Computed values

CoCuSi$_{2}$ (space group Pmc2$_{1}$, #26), (010) slab, film thickness 5.6 Å | DFT-PBEsol | DOS within ~0.2 eV of E$_{F}$: 0.632 states/eV per atom
Rb2PtI6 (space group Fm-3m), (111) surface, 19.3 Å film | DFT (LDA) | VBM depth below vacuum: 5.49 eV
Mg$_{2}$ZnO$_{3}$ (space group Immm, #71), (001) slab, film thickness 9.1 Å | DFT-r2SCAN | VBM depth below vacuum: 4.45 eV
La$_{2}$Ti$_{2}$SiO$_{9}$ (space group C2/m, #12), neutral Ti monovacancy (site 1 of 2), 28-site supercell, all Δμ = 0 relative to the elemental phases | SevenNet-l3i5 (machine-learned potential) | energy of formation: 14.08 eV
ordered Hf$_{0.5}$Ti$_{0.5}$Se$_{2}$ (space group P2$_{1}$/m, #11) | DFT (LDA) | calculated bandgap energy: 0.23 eV
MgZnSe2 (space group P3m1), neutral Mg interstitial, 36-atom cell | DFT-PBE | largest host-atom relaxation distance: 0.230 Å
Ti$_{2}$TaAlC$_{2}$ (space group P6$_{3}$mc, #186), Nb at the Ta position, with 25% niobium | AM05 | DOS within ~0.4 eV of E$_{F}$: 0.324 states/eV per atom
PZT 50/50 (Pb$_{2}$ZrTiO$_{6}$) (space group P4mm, #99) | DFT-PBE | lattice constant a: 5.672 Å | cell length c: 4.434 Å | ρ: 7.560 g/cm3 | nearest-neighbor distance averaged over all atoms: 2.047 Å | Pb–neighbour distance averaged over the 4 closest atoms: 2.534 Å
VCrBr$_{5}$Cl, two-dimensional crystal | DFT-HSE06 | calculated bandgap energy: 2.61 eV
ordered InP$_{0.5}$As$_{0.5}$ (space group R3m, #160), (11-20) slab, film thickness 4.3 Å | DFT-PBE | VBM depth below vacuum: 5.24 eV
fluorite-type nickel disilicide | DFT-PBE | DOS within ~0.4 eV of E$_{F}$: 0.297 states/eV per atom
CrPtTe2 (space group P-3m1) | DFT-PBEsol | lowest q = 0 optical phonon frequency ν$_{opt}$ (minus sign if imaginary): 50.27 1/cm